{"formula": "La3Rh3Ga8", "sg": "C2/m, monoclinic", "xc": "r²SCAN", "colour CIELAB (L*)": 79, "colour CIELAB (a*)": -1, "colour CIELAB (b*)": 3, "colour CIELAB (C*)": 4}
{"formula": "Rb2K3NaBr6", "sg": "C2/m, monoclinic", "xc": "r2SCAN with spin–orbit coupling", "r2SCAN gap with the coupling [eV]": 4.81}